{"formula": "TiRhSn", "sg": "F-43m", "xc": "r²SCAN", "shear modulus μ [GPa]": 34, "modulus of elasticity in tension [GPa]": 94}
{"formula": "Ga5Al3GeO14", "sg": "R3", "xc": "r²SCAN", "shear modulus μ [GPa]": 96, "modulus of elasticity in tension [GPa]": 244}
{"formula": "Hf3GaN", "sg": "Cmcm", "xc": "r²SCAN", "shear modulus μ [GPa]": 104, "modulus of elasticity in tension [GPa]": 260}
{"formula": "Ba4Ta2O9", "sg": "P321", "xc": "r²SCAN", "shear modulus μ [GPa]": 35, "modulus of elasticity in tension [GPa]": 92}
{"formula": "MoFeGe", "sg": "F-43m", "xc": "r²SCAN", "shear modulus μ [GPa]": 106, "modulus of elasticity in tension [GPa]": 275}
{"formula": "PbSnTe2", "sg": "P4/mmm", "xc": "r²SCAN+rVV10", "shear modulus μ [GPa]": 29, "modulus of elasticity in tension [GPa]": 73}
{"formula": "Sr21Eu2O24", "sg": "P2/m", "xc": "r²SCAN", "shear modulus μ [GPa]": 56, "modulus of elasticity in tension [GPa]": 140}
{"formula": "Pd3Si", "sg": "Pnma", "xc": "GGA-PBEsol", "shear modulus μ [GPa]": 51, "modulus of elasticity in tension [GPa]": 139}
{"formula": "BaTeCl", "sg": "Cmce", "xc": "r²SCAN+rVV10", "shear modulus μ [GPa]": 14, "modulus of elasticity in tension [GPa]": 38}
{"formula": "Zr3Co5Si", "sg": "P-3m1", "xc": "GGA-PBEsol", "shear modulus μ [GPa]": 100, "modulus of elasticity in tension [GPa]": 257}
{"formula": "MnGa3Al4O12", "sg": "P-1", "xc": "r²SCAN+U", "shear modulus μ [GPa]": 106, "modulus of elasticity in tension [GPa]": 278}
{"formula": "BaIn3Ta4O12", "sg": "R-3m", "xc": "r²SCAN", "shear modulus μ [GPa]": 90, "modulus of elasticity in tension [GPa]": 226}